DFT results

1. monoclinic AsGaNa (space group C2/m), -3% biaxial strain parallel to (001), zero out-of-plane strain: PET-OMat-S (machine-learned potential) energy relative to the unstrained cell 11.87 meV/atom, mean in-plane stress, positive in tension -2.841 GPa
2. Mg2Zn3Se2Te3 (space group R3m): HSE06 mean electron effective mass 0.19 electron masses
3. orthorhombic O3PtSr (space group Cmcm): optB88-vdW mean electron effective mass 1.25 electron masses
4. cubic HgMg3Te4 (space group P-43m), under 2 GPa pressure: PBEsol+D3 (remark: without LO-TO splitting) highest zone-center phonon frequency 298 cm⁻¹
5. t-O2Zr, +1% biaxial strain parallel to (100): G0W0+BSE binding energy of the lowest direct exciton 0.372 eV, energy of the lowest bright exciton 5.383 eV, refractive index at 589 nm with excitons 2.339 [experiment: O2Zr (tetragonal, P42/nmc): refractive index 2.05 (film, visible region, approximate)]
6. YCuOTe (space group P4/nmm): r2SCAN bulk modulus 82 GPa
7. orthorhombic MoNbSi (space group Fmmm): PBEsol formation energy -0.48 eV per atom
8. Ti2VSi2 (space group P4/mbm), +1% uniaxial strain along [110], other dimensions held: PBEsol density of states within about 0.2 eV of the Fermi level 0.548 states/eV per atom, energy relative to the unstrained cell 1.487 meV/atom, uniaxial stress, positive in tension 3.271 GPa
9. monoclinic Mo5NbTa2 (space group C2/m): MACE-MPA-0 (machine-learned potential) formation energy -0.09 eV per atom
10. trigonal HfN2Zn (space group P3m1): RPA@r2SCAN formation energy -1.10 eV per atom
11. Nb2VSi2 (space group P4/mbm): r2SCAN resistivity from phonons at 300 K (in the basal plane) 39.09 μΩ cm, resistivity from phonons at 300 K (along c) 84.94 μΩ cm, electron-phonon coupling constant λ 0.514, electrons' mean free path at 300 K 3.213 nm
12. rhombohedral SbSc2Te (space group R-3m): PET-OMat-S (machine-learned potential) volume 25.6 Å³ per atom
13. tetragonal BiOSe (space group I4/mmm), uniaxially strained by -1% along [001]: PBEsol mean transverse strain 0.213 %
14. tetragonal Mo2PtW (space group P4/mmm): PET-OMAD-S (machine-learned potential) elastic constant C44 178.7 GPa, Poisson's ratio (Hill average) 0.339, longitudinal speed of sound in a polycrystal 5.392 km/s, transverse speed of sound in a polycrystal 2.663 km/s, elastic Debye temperature 359.5 K
15. cubic La2MgY (space group Fm-3m): r2SCAN+SOC formation energy 0.01 eV per atom
16. Cd3Nb2O8 (space group C2/m): r2SCAN mean electron effective mass 0.69 electron masses
17. rhombohedral GeO6Sc2Zn (space group R-3): r2SCAN formation energy -2.70 eV per atom
18. BiSc3S2Te4 (space group R3m): r2SCAN+D3(BJ)-ATM hole mass (harmonic mean over directions) 0.319 m_e
19. rhombohedral Bi2CaO6Sn (space group R3), uniaxially strained by -0.5% along [11-20]: HSE12 computed band gap 4.73 eV
20. tetragonal BrCu2I (space group P42cm): TASK hole mass (harmonic mean over directions) 0.940 m_e
21. cubic Au3PS4 (space group P-43m): MS2 density of states within about 0.2 eV of the Fermi level 0.089 states/eV per atom
22. rhombohedral BaBrPSr (space group R3m): PET-OMAD-S (machine-learned potential) lowest optical phonon at the zone centre (negative if imaginary) 58.94 cm⁻¹, mean lattice thermal conductivity at 300 K 1.172 W/(m K), lattice thermal conductivity across the c axis at 300 K 1.400 W/(m K), lattice thermal conductivity along the c axis at 300 K 0.715 W/(m K), mean lattice thermal conductivity at 300 K with a single isotope of each element 1.175 W/(m K)
23. Ti4S5Te3 (space group P3m1), +1.2% uniaxial strain along [11-20]: r2SCAN+D3(BJ) lattice constant a 3.524 Å, lattice constant c 24.84 Å, density 4.532 g/cm³, mean distance to the nearest neighbour 2.528 Å, shortest distance from Te to its first shell of neighbours 2.720 Å, longest distance from Te to its first shell of neighbours 2.785 Å
24. cubic PbS4Sr3 (space group Pm-3m): r2SCAN formation energy -2.03 eV per atom